Crystal	Case	Functional	Remark	Result
an α-In2Se3-type monolayer of Ga2Se3	at -2% biaxial strain, in a form with sixfold metals and the middle anion centred (AbCaB), on the polar form's lattice	LDA	not checked against measurements; the gap closes away from the polar form, so it's sensitive to the k-mesh	energy relative to the polar form 238.51 meV per 5-atom cell
boron-doped wurtzite GaN (4.17% of cation sites)	(0001) film, biaxial strain ε = -1%, one Ga$_{46}$B$_{2}$N$_{48}$ quasirandom cell, lowest-lying unconstrained +P to −P path found, 48 f.u.	LDA	not checked against measurements	switching barrier 121.8 meV per formula unit